Calculations on the P-4m2 phase of InAlP₂ in which magnesium substitutes for 12.5% of the aluminum atoms (1.4×10²¹ dopants per cm³) (ordered alloy, periodic array of neutral dopants, at the undoped r2SCAN lattice, no spin-orbit coupling) with TASK on r2SCAN geometries (remark: not checked against measurements) yield a free-hole density normalized to the dopant density (p/N_dop) of 1. Calculations on Hg-substituted GaAs (F-43m, 1.56% Hg occupancy on the Ga site, 3.4×10²⁰ cm⁻³) (periodic array of neutral dopants, at the undoped r2SCAN lattice, no spin-orbit coupling) with TASK on r2SCAN geometries (remark: not checked against measurements) yield a free-hole density normalized to the dopant density (p/N_dop) of 1. Calculations on Be-substituted SiGe (F-43m, 3.12% Be occupancy on the Si site, 7.3×10²⁰ cm⁻³) (ordered alloy, periodic array of neutral dopants, at the undoped r2SCAN lattice, no spin-orbit coupling) with LAK on r2SCAN geometries (remark: not checked against measurements) yield a free-hole density normalized to the dopant density (p/N_dop) of 2. Calculations on C-substituted AlSb (F-43m, 3.12% C occupancy on the Sb site, 5.4×10²⁰ cm⁻³) (periodic array of neutral dopants, at the undoped r2SCAN+rVV10 lattice, no spin-orbit coupling) with TASK on r2SCAN geometries (remark: not checked against measurements) yield a free-hole density normalized to the dopant density (p/N_dop) of 1. Calculations on Si-substituted InSb (F-43m, 6.25% Si occupancy on the Sb site, 9.0×10²⁰ cm⁻³) (periodic array of neutral dopants, at the undoped r2SCAN+rVV10 lattice, no spin-orbit coupling) with TASK on r2SCAN geometries (remark: not checked against measurements) yield a free-hole density normalized to the dopant density (p/N_dop) of 1. With r²SCAN, we obtain for AlSb (F-43m) with Si on 1.56% of the Sb sites (2.7×10²⁰ cm⁻³) (periodic array of neutral dopants, at the undoped r2SCAN+rVV10 lattice, no spin-orbit coupling) (remark: not checked against measurements) a free-hole density normalized to the dopant density (p/N_dop) of 1. With HSE06 on r2SCAN geometries, we obtain for Ge-substituted BP (F-43m, 1.56% Ge occupancy on the P site, 6.7×10²⁰ cm⁻³) (periodic array of neutral dopants, at the undoped r2SCAN lattice, no spin-orbit coupling) (remark: not checked against measurements) a free-hole density normalized to the dopant density (p/N_dop) of 1 and a theoretical intrinsic band gap of the host material of 1.964 eV.